First-principles data

We ran r2SCAN+rVV10 on tetragonal Au1 Cl3 Cs1 in No. 86 and found that its formation energy is -1.25 eV per atom.
We ran r2SCAN meta-GGA on Rb4Ge9 in I4mm and found that its formation energy is -0.18 eV per atom.
When Li2CuAlP2 in P-4m2 is calculated with r2SCAN+rVV10, the formation energy is -0.62 eV per atom.
We ran r2SCAN+U on monoclinic Li17 Mn7 O25 Se1 in No. 8 and found that its formation energy is -2.07 eV per atom.
We ran r2SCAN meta-GGA on triclinic Au1 Cl4 Li3 in No. 2 and found that its formation energy is -1.59 eV per atom.
We ran r2SCAN meta-GGA on MgRh2B2 in C2/c and found that its formation energy is -0.35 eV per atom.
We ran r2SCAN meta-GGA on orthorhombic Ni1 O2 in No. 58 and found that its formation energy is -0.79 eV per atom.
When tetragonal K1 Mg2 P1 S1 in No. 107 is calculated with r2SCAN meta-GGA, the formation energy is -1.14 eV per atom.
We ran r2SCAN meta-GGA on tetragonal In2 Rb1 S4 Tl1 in No. 124 and found that its formation energy is -0.91 eV per atom.
We ran r2SCAN meta-GGA on tetragonal Co6 Fe2 H1 in No. 139 and found that its formation energy is -0.02 eV per atom.
When tetragonal Ca1 Si2 Tc2 in No. 139 is calculated with r2SCAN meta-GGA, the formation energy is -0.49 eV per atom.
When cubic Al1 P1 in No. 223 is calculated with r2SCAN meta-GGA, the formation energy is -0.54 eV per atom. As measured, Al1 P1 (F-43m) has a formation enthalpy of -166.5 kJ/mol (single crystal, 298 K).
We ran DFT (PBE) on La2CeO4Te in P4/mmm and found that its formation energy is -3.13 eV per atom.
We ran r2SCAN meta-GGA on trigonal Pd1 Rh2 Te6 Ti1 in No. 163 (NM calculation) and found that its formation energy is -0.51 eV per atom.
When orthorhombic Ag1 Br1 Hg1 S1 in No. 51 is calculated with r2SCAN+rVV10, the formation energy is -0.35 eV per atom.
When trigonal O8 Ta1 W3 in No. 156 is calculated with r2SCAN meta-GGA, the formation energy is -2.28 eV per atom.
We ran r2SCAN meta-GGA on cubic Au3 Sb1 in No. 221 and found that its formation energy is 0.12 eV per atom.
We ran r2SCAN+rVV10 on CuInSiTe4 in I-4 and found that its formation energy is -0.22 eV per atom.
We ran r2SCAN+rVV10 on orthorhombic Mo1 O3 in No. 63 (NM calculation) and found that its formation energy is -2.08 eV per atom. In experiments on Mo1 O3 (Pnma), the formation enthalpy is -180 kcal/mol.
When Ba2YNbO6 in Fm-3m is calculated with r2SCANh, the formation energy is -3.41 eV per atom.
We ran HSE06 hybrid DFT on double perovskite Sm2NiIrO6 and found that its formation energy is -2.35 eV per atom.
When cubic Mn1 Nb1 Ni2 in No. 225 is calculated with r2SCAN meta-GGA, the formation energy is -0.14 eV per atom.
When CoThI5F in P1 is calculated with r2SCAN+U, the formation energy is -1.39 eV per atom.
We ran r2SCAN+rVV10 on K2AgAuCl6 in P21/c and found that its formation energy is -1.29 eV per atom.